First-principles data

Formula, Symmetry, Functional, Result
Sr₂AgAl₇, "P4̄m2, #115", r2SCAN, closest Al–Al contact distance 2.64 Å; minimum silver–aluminum bond distance d_min 2.66 Å; minimum strontium–aluminum bond distance d_min 3.37 Å
Ba2SeS, R3m, r²SCAN+rVV10, minimum barium–sulfur bond distance d_min 3.19 Å; minimum barium–selenium bond distance d_min 3.29 Å